Simulation summary

[r2SCAN meta-GGA] H solute at the bcc Mo Σ7 (321)[-111] STGB, interstitial, 2.69 solute atoms per nm²: shortest H-Mo contact = 1.93 Å, Bader charge on the hydrogen solute = -0.50 e, expansion normal to the boundary relative to the clean boundary = 0.06 Å